First-principles data

PBEsol gives tetragonal CuIn5 [I4/mcm] a cell length a of 6.951 Å and a c of 11.32 Å.
r²SCAN+SOC predicts that a neutral Al vacancy in MgPt2Al [P4/mmm] (32-atom cell, from the pure elements) has an energy of formation of 1.94 eV.
r²SCAN+D3(BJ)-ATM predicts that the neutral Sb vacancy (V_{Sb}) in orthorhombic K2AuSb [Cmcm] (relative to the pure elements, supercell of 32 atoms) (remark: doubtful: it includes the strain energy of another functional's geometry) has an energy of formation of 3.02 eV.
PET-MAD-S 1.6 (machine-learned potential) gives monoclinic Cu2In2Sb [C2/m] a K0 of 64 GPa.